Simulation summary

- a-InGaO (In:Ga = 1:5), O atom (bonded to 1 In and 2 Ga; 2.78 Å from the defect) at an O vacancy (charge +2; the missing O was bonded to 3 Ga; nearest metals Ga at 1.7 Å, Ga at 2.1 Å, Ga at 2.2 Å, Ga at 2.5 Å and Ga at 3.3 Å): r2SCAN (remark: not checked against measurements; a learned potential made the glass; without the cell's charged background, about 0.2 eV higher per unit of positive charge; with the core hole its sign may differ) initial-state O 1s binding-energy shift (relative to its element's mean in the defect-free film) -0.74 eV, initial-state O 1s binding-energy shift (relative to the same atom without the defect) 0.12 eV
- a-InZnO (In:Zn = 5:1), O atom (bonded to 4 In; 3.26 Å from the defect) at interstitial H (charge -1; as a hydroxyl; nearest metals In at 2.6 Å, In at 2.8 Å, In at 2.8 Å, In at 2.8 Å and In at 2.8 Å): HSE06 on r2SCAN geometries (remark: such values missed their lab check; a learned potential made the glass; it may ionize in a larger cell; metals trap two of the electrons, and in HSE06 such forms are almost never as stable as charge +1; includes a lasting rearrangement of the glass) quadrupole coupling C_Q of ¹⁷O 2.55 MHz
- a-In–Ga–Zn–O with cation ratio In:Ga:Zn = 2:1:2, O atom (bonded to 1 In, 1 Ga and 2 Zn; 3.66 Å from the defect) at an O vacancy with one H 2.2 Å away (charge -1; as H on metal; the missing O was bonded to 2 In and 1 Zn; the metals nearest to the vacant site are Zn at 1.7 Å, In at 2.0 Å, In at 2.4 Å, Zn at 2.9 Å and Ga at 3.5 Å): LAK on r2SCAN geometries (remark: such values missed their lab check; a learned potential made the glass; metals trap two of the electrons, and in HSE06 such forms are almost never as stable as charge +1) quadrupole coupling C_Q of ¹⁷O -1.34 MHz
- hexagonal GaN, S_N–Vac_N pair, net spin 0 μB at charge +2 and 1 μB at charge +1: r2SCAN + one-dimensional multiphonon theory with HSE06 coupling (remark: the pair isn't bound at some charges; other routes probably dominate; such values missed their lab check badly, and real capture can be far faster) direct multiphonon capture cross-section at 300 K (hole capture at charge +1) 2.4e-21 cm²
- the gas-phase dissociative ionization e⁻ + Pt(CO)2(thf) → Pt(CO)2 + THF⁺ + 2 e⁻, thf: tetrahydrofuran: r2SCAN-D4//ωB97X-D3(BJ) (remark: not checked against measurements) thermochemical threshold energy at 0 K 9.36 eV
- orthorhombic Pmc2₁ MgZnO2 with Ce at 2.6×10²¹ cm⁻³ on 12.5% of Mg sites, ordered alloy, periodic array of neutral dopants, at the undoped r2SCAN lattice, no spin-orbit coupling: LAK on r2SCAN geometries (remark: the same calculation in HSE06 missed its lab check) computed change in the band gap on doping (between the host-like band edges) 0.128 eV
- diamond-cubic Ge (Fd-3m, #227), C_Ge–N_Ge pair, net spin 1 μB at charge 0 and 0 μB at charge -1: r2SCAN + one-dimensional multiphonon theory with HSE06 coupling (remark: other routes probably dominate; such values missed their lab check badly, and real capture can be far faster) direct multiphonon capture cross-section at 300 K (electron capture at charge 0) 9.2e-16 cm²
- bare (111)-oriented nickel surface, ordered monolayer of the thiol C12H23F3S (R-SH → RS* + ½ H2, R = 12,12,12-trifluorododecyl), 3.85 molecules per nm², 1 per cell: optB88-vdW on rev-vdW-DF2 geometries (remark: not checked against measurements; uncertain by about 0.2 μB) change in the ferromagnetic slab's spin moment on coating -0.3 μB per molecule
- lone Al adatom on stepped Ru(0001) at the B step (triangular microfacet): transition-state theory on PBEsol (remark: the same calculation in r2SCAN+rVV10 missed its lab check on barriers) rate per path of hopping along the step's foot (25 °C) 1.2e+07 s⁻¹, rate per path of hopping along the step's foot (100 °C) 1.5e+08 s⁻¹, rate per path of hopping along the step's foot (250 °C) 2.6e+09 s⁻¹, rate per path of hopping along the step's foot (400 °C) 1.3e+10 s⁻¹
- V_O with added N near the a-Al2O3/a-InGaZnO4 interface, 6.6 Å into the amorphous InGaZnO4 from interface 2: HSE06 (remark: one site in one model; one charge is only metastable; the glass itself may hold the carrier; the defect moves or rebonds away from this site; includes a wider rearrangement of the stack; an unsure charge correction; this method missed its lab check) transition level above valence band of amorphous InGaZnO4 (+4/+3) 2.74 eV
- perovskite SrZrO3 with 1 Zr substituting for Sr and 1 Sr vacancy per 8 formula units, lowest arrangement found, stress-free, space group Pmm2, pseudocubic axes a ≤ b ≤ c: PBEsol (remark: not checked against measurements; includes local shifts around the defects) mean polar displacement of Zr along a 0.000 Å, mean polar displacement of Zr along b 0.000 Å, mean polar displacement of Zr along c 0.099 Å
- (11-20) surface of α-AlF3, ligand transfer F* + B(CH3)3 → CH3* + BF(CH3)2, which hands CH3 to a top Al atom (originally bonded to 5 F), 1.39 nm² cell: RPBE//r2SCAN+rVV10 (remark: r2SCAN+rVV10 missed its lab check on barriers; a more strongly bound state lies off this path) overall barrier (largest rise from any state to a later one, desorption included) 0.74 eV